Calculated properties

Crystal  Case  Functional  Remark  Result
the reaction CH2CHC(O)CHCHCCH* + O* → CHCHC(O)CHCHCCH* + OH* on Mo(110)  -  optB88-vdW//rev-vdW-DF2  not checked against measurements  reaction energy with each species adsorbed separately 0.55 eV
the reaction Mo(NH3)(Cp)* → Mo(NH2)(Cp)* + H* on Mo/N-terminated β-Mo2N(001)  -  r2SCAN+rVV10//rev-vdW-DF2  this method puts whole depositions too far uphill  reaction energy with each species adsorbed separately -1.47 eV
reaction between surface-bound ZnCl and H that leaves Zn and HCl adsorbed on the (111) plane of iridium  -  RPBE//rev-vdW-DF2  this method puts whole depositions too far uphill  reaction energy with each species adsorbed separately 1.66 eV
reaction Al(EtCp)I* → AlI* + (EtCp)* on Al/Co-terminated CoAl(110)  -  RPBE//rev-vdW-DF2  this method puts whole depositions too far uphill  reaction energy with each species adsorbed separately -0.16 eV
dimer-reconstructed Si(100)-(2×1) surface with each dimer atom capped by one Cl  etch step (*Si)2(*SiCl)Si• + F2(g) → (*Si)2(*SiCl)SiF + F(g) (the dangling bond taking F from F2), 1.18 nm^2 surface supercell  RPBE//r2SCAN+rVV10  not checked against measurements; other bonds change too  reaction energy from the separated reactants to the separated products -3.56 eV
HCl* + O* → OH* + Cl* on Ru(0001)  -  RPBE//rev-vdW-DF2  not checked against measurements  reaction energy with each species adsorbed separately -1.12 eV
SiCl3OC(CH3)(CHC(CH3)(O))* → acac* + SiCl3* on the Si-terminated CoSi2(111) surface  acac: acetylacetonate  rev-vdW-DF2  not checked against measurements; a lower, chelated state may have been missed  reaction energy with each species adsorbed separately -0.40 eV
borophosphosilicate glass with three B and two P to 14 Si (modelled as Si28B6P4O75)  reaction B-O + H2 → B-H + H-O of one molecule with one B-O bond, at one 1.37 Å bond picked as typical, with the attacked B bonded to 3 O, and the leaving O to 1 B and 1 Si at an angle of 138° to the bond  r2SCAN on r2SCAN+rVV10 geometries  the same calculation in r2SCAN+rVV10 missed its lab check on reaction energies; the glass is a bond-switching model  Δ_rE relative to the infinitely separated molecule and glass, negative if exoergic 1.02 eV
amorphous TiO2 film surface with an areal OH density of 4.1/nm²  reaction pyridine → C5H5N(H)* (in which the surface's O-H bond parts, with what it took from the surface in brackets), simulation cell cross-section 1.46 nm²  ωB97M-V//r2SCAN+rVV10  not checked against measurements; one patch of a glass that a learned potential made  ΔE_rxn (separated reactants → adsorbed products) -1.44 eV
amorphous HfO2 film surface with an areal OH density of 6.7/nm²  reaction BuPO3H2 → O2P(OH)Bu* + H* (by O-H scission; BuPO3H2 = butylphosphonic acid), simulation cell cross-section 1.19 nm²  rev-vdW-DF2//r2SCAN+rVV10  not checked against measurements; one patch of a glass that a learned potential made  ΔE_rxn (separated reactants → adsorbed products) -1.99 eV
a-SiO2 with Si-CH3 species at an areal density of 4.1 nm⁻²  etch step (*O)3Si(CH3) + HF(g) + H2O(g) → (*O)2SiF(CH3) + *OH + H2O(g) (HF breaking the Si-O back bond, with H2O as the proton's relay), four-coordinate Si site, Si-O = 1.61/1.64/1.66 Å and Si-C = 1.84 Å in the initial state, 1.66 Å bond dissociates, 1.45 nm² periodic cell  RPBE//r2SCAN+rVV10  not checked against measurements; may include the release of crowding strain; one patch of a glass that a learned potential made; one site of one small amorphous model  reaction energy from separated reactants to separated products -1.71 eV; relative energy of the adsorbed product state (separated reactants = 0) -1.96 eV
reaction Ti(N(CH3)2)2CpN* → Ti(N(CH3)2)2(Cp)* + N* on N/Ti-terminated TiN(100)  -  r2SCAN+rVV10//rev-vdW-DF2  this method puts whole depositions too far uphill  reaction energy with each species adsorbed separately 1.68 eV
Mo(OH)Cl4(ads) → MoOCl4(ads) + H(ads) on tetragonal MoSi2(110) (Mo/Si termination)  -  optB88-vdW//rev-vdW-DF2  this method puts whole depositions too far uphill  reaction energy with each species adsorbed separately 0.05 eV
SiI3OC(CH3)(CHC(CH3)(O))* → SiI2OC(CH3)(CHC(CH3)(O))* + I* on the Si-terminated PtSi(011) surface (b < a < c)  -  rev-vdW-DF2  not checked against measurements; a lower, chelated state may have been missed  reaction energy with each species adsorbed separately -1.53 eV
reaction iPr-amd* → CH3CH(CH2)NC(CH3)NCH(CH3)CH3* + H* on Co/Si-terminated CoSi(100)  iPr-amd: N,N'-diisopropylacetamidinate  rev-vdW-DF2  not checked against measurements  reaction energy with each species adsorbed separately 0.05 eV
amorphous Si3N4 with 4.3 NH2 and 4.3 NH per nm²  reaction Ru(chd)(CO)3 → Ru(chd)(CO)2* + CO (Ru(chd)(CO)3 = tricarbonyl(1,3-cyclohexadiene)ruthenium) at a full inhibitor layer of acetic acid (bound by AcOH + NH2* → C2H3O2* + NH3; 4.3 per nm²), less one molecule per cell,, 1.16 nm² cell  rev-vdW-DF2//r2SCAN+rVV10  not checked against measurements; its edge-sharing tetrahedra may be unusually reactive; one patch of a glass that a learned potential made; the slab has a lower form  ΔE_rxn (separated reactants → adsorbed products) 0.66 eV; reaction energy from the separated reactants to the separated products 0.93 eV
amorphous Al2O3 film surface with an areal OH density of 7.2/nm²  reaction O-[C4H12NSi]* + MoOF4 → O-MoOF3* + [C4H12NSi]F at a full inhibitor layer of bis(dimethylamino)dimethylsilane (bound by SiMe2(NMe2)2 + H* → SiC4H12N* + C2H7N; 1.8 per nm²), simulation cell cross-section 1.11 nm²  HSE06-D3(BJ)//r2SCAN+rVV10  not checked against measurements; one patch of a glass that a learned potential made; other bonds change too; the slab has a lower form  ΔE_rxn (separated reactants → adsorbed products) -1.06 eV; reaction energy from the separated reactants to the separated products -0.46 eV
scission of CH2CHCH2NC* into CH2CHCHNC* and H* on the (100) face of the δ phase of Ni2Si terminated by Ni (axes b < a < c)  -  rev-vdW-DF2  not checked against measurements  reaction energy with each species adsorbed separately 0.33 eV
Re(0001) with 3.8 Cl per nm² on its terrace  etch step *ReCl3 + *Cl → ReCl4(g) (the Re is an adatom, and takes Cl from the terrace), 1.05 nm² cell  rev-vdW-DF2//r2SCAN+rVV10  not checked against measurements; the path was followed in a higher electronic state  ΔE to the adsorbed final state, prior to desorption 0.43 eV
the reaction NiI* → Ni* + I* on Si-terminated NiSi2(111)  -  rev-vdW-DF2  this method puts whole depositions too far uphill  reaction energy with each species adsorbed separately 0.06 eV
elementary step SiI2OCH(CH2N(CH3)2)(CH3)* → dmap* + SiI2* on NiSi(111) with Ni/Si termination  dmap: 1-dimethylamino-2-propoxide  RPBE//rev-vdW-DF2  not checked against measurements; the surface itself rearranges; a bond is so stretched that an adsorbate may be little more than its pieces  reaction energy with each species adsorbed separately -0.49 eV
reaction CH2C(CH)CH2* → CH2C(CH)CH* + H* on Ru/Si-terminated CsCl-type RuSi(110)  -  rev-vdW-DF2  not checked against measurements  reaction energy with each species adsorbed separately 0.57 eV
SiOC(CH3)(CHC(CH3)(O))_ad → acac_ad + Si_ad on rhodium (111)  acac: acetylacetonate  RPBE//rev-vdW-DF2  not checked against measurements  reaction energy with each species adsorbed separately 0.37 eV
decomposition of surface-bound CH3C(CH)NH2 to surface-bound CH3C(C)NH2 and hydrogen adatom on Co(0001)  -  rev-vdW-DF2  not checked against measurements  reaction energy with each species adsorbed separately -0.10 eV
the reaction CH3CH2CH2CH* → CH3CH2CH2C* + H* on Al/Ni-terminated NiAl(110)  -  optB88-vdW//rev-vdW-DF2  not checked against measurements  reaction energy with each species adsorbed separately -0.29 eV
clean Ge(001)-(2×1)  reaction Sb (adatom) + Ge (top layer) → Sb (top layer) + Ge (adatom) (an adatom's exchange into the top layer), periodic surface cell, 2.56 nm²  HSE06-D3(BJ)//r2SCAN+rVV10  not checked against measurements  energy of reaction -0.27 eV
reaction cod* → cyclo[CH2CH2CHCHCH2CHCHCH]* + H* on Cu(111)  cod: 1,5-cyclooctadiene  optB88-vdW//rev-vdW-DF2  not checked against measurements  reaction energy with each species adsorbed separately 0.55 eV
CH2NH* → CHNH* + H* on Si-terminated TiSi(210) (b < c < a)  -  rev-vdW-DF2  not checked against measurements  reaction energy with each species adsorbed separately 0.13 eV